Computed values

formula  symmetry  method  formation energy per atom [eV atom⁻¹]
KPo4Te3  #166  r²SCAN+rVV10  -0.17
tantalum rhenium boride (TaRe2B)  #62  r2SCAN meta-GGA  -0.47
scandium zirconium oxide (Sc2ZrO5)  #63  r2SCAN meta-GGA  -3.81
Ti2Fe2Ir2ZnSi  #99  r2SCAN meta-GGA  -0.60
yttrium tantalum nitride (YTa2N4)  #63  r2SCAN meta-GGA  -1.57
magnesium niobium nitride (MgNb2N3)  #193  r2SCAN meta-GGA  -1.38
ilmenite-type ZnSnO3  #148  r2SCAN meta-GGA  -1.72
sodium magnesium phosphide (Na3MgP)  #129  r2SCAN meta-GGA  -0.42